Calculated properties

ωB97X-V run on intermediate of the gas-phase ligand exchange Ni(tmeda)Cl2 + BH3 → NiH(tmeda)Cl + BH2Cl, triplet, with both the old and the new bonds; tmeda: tetramethylethylenediamine finished: Ni-Cl bond length (bond that breaks during the reaction) = 2.35 angstrom, Ni-Cl MBO (bond broken on reaction) = 0.50, B-H bond length (bond that breaks during the reaction) = 1.26 angstrom, B-H MBO (bond broken on reaction) = 0.68, Ni–H separation for the bond created by the reaction = 1.79 angstrom, Ni-H Mayer bond order (bond formed by the reaction) = 0.28